Simulation summary

r2SCAN shifted to the HSE06 gap run on LaRhIrO6 [P-31c, #163] finished: ordinary refractive index at 589 nm = 0.76, refractive index n in the crystallographic c direction at λ = 589 nm = 2.00
r2SCAN+rVV10 shifted to the HSE06 gap run on Rb2Hg2PdCl8 [C2/m, #12] finished: refractive index (589 nm, 17° from c) = 1.81, refractive index along the b axis at 589 nm = 1.86, index of refraction at 36° to the a-axis for a wavelength of 589 nm = 2.04
r2SCAN shifted to the HSE06 gap run on PbCrOsO6 [P312, #149] finished: ordinary refractive index at 589 nm = 1.54, refractive index n in the crystallographic c direction at λ = 589 nm = 3.29
r2SCAN shifted to the HSE06 gap run on CaRhIrP2 [P3221, #154] finished: ordinary refractive index at 589 nm = 4.33, refractive index n in the crystallographic c direction at λ = 589 nm = 3.14
r2SCAN shifted to the HSE06 gap + SOC run on RbPaSeS2 [P4/mmm, #123] finished: ordinary refractive index at 589 nm = 2.84, refractive index n in the crystallographic c direction at λ = 589 nm = 2.97
r2SCAN shifted to the HSE06 gap run on Tl2CaF4 [I4/mmm, #139] finished: ordinary refractive index at 589 nm = 1.80, refractive index n in the crystallographic c direction at λ = 589 nm = 1.81
r2SCAN shifted to the HSE06 gap run on Sr2LaTaO6 [P21/c, #14] finished: refractive index (589 nm, nearly ⊥ ab plane) = 2.00, index of refraction at 3° to the a-axis for a wavelength of 589 nm = 2.01, refractive index along the b axis at 589 nm = 2.01
r2SCAN+rVV10 shifted to the HSE06 gap run on Sr11InP9 [Iba2, #45] finished: index of refraction for a-polarized light (589 nm) = 3.50, refractive index along the b axis at 589 nm = 3.51, refractive index n in the crystallographic c direction at λ = 589 nm = 3.67
r2SCAN+rVV10 shifted to the HSE06 gap run on InSCl [P21/c, #14] finished: index of refraction at 9° to the a-axis for a wavelength of 589 nm = 2.18, refractive index (589 nm, nearly ⊥ ab plane) = 2.27, refractive index along the b axis at 589 nm = 2.30
r2SCAN shifted to the HSE06 gap run on VO2F [P1, #1] finished: real part of the refractive index at 589 nm with the electric field 30° off the b axis = 2.20, index of refraction at 16° to the a-axis for a wavelength of 589 nm = 2.27, refractive index (589 nm, 25° from c) = 2.56
r2SCAN shifted to the HSE06 gap run on Pb3Zr2TiO9 [P3m1, #156] finished: ordinary refractive index at 589 nm = 2.46, refractive index n in the crystallographic c direction at λ = 589 nm = 2.40
r2SCAN+rVV10 shifted to the HSE06 gap run on C10H14MnN8O2 [P-1] finished: refractive index (589 nm, 19° from c) = 1.56, index of refraction at 41° to the a-axis for a wavelength of 589 nm = 1.62, real part of the refractive index at 589 nm with the electric field 13° off the b axis = 1.86